{"formula": "InAlPSb", "sg": "P2_1/m", "xc": "DFT-r2SCAN", "volume [Å^3/atom]": 23.0}
{"formula": "SrInBF6", "sg": "P1", "xc": "rVV10", "cell parameter a [Å]": 4.494, "b-axis length [Å]": 4.953, "cell length c [Å]": 7.458, "density [g cm⁻³]": 3.484, "avg. NN distance rNN [Å]": 1.819, "average interlayer spacing [Å]": 7.416}